* Pd5AuCu8 [Amm2, orthorhombic]: DFT (PBEsol) (remark: doubtful: it relaxed to a cell whose proportions differ from the given one's by over 8%) volume 12.9 Å³/atom
* Fe6IrGa [R-3m], neutral Ir vacancy, 32-atom cell, from the pure elements: r2SCAN+rVV10 defect formation energy 2.60 eV
* InGa2B2As5 [R3m], Si substituting for B (site 2 of 2), 1 in 8: PET-OMat-S (machine-learned potential) substitution energy -0.74 eV
* mullite-type Bi2Al4O9, silver on the aluminum site (Ag(Al)) (4-fold site), 1 out of 8: HSE06 hybrid DFT substitution energy 10.52 eV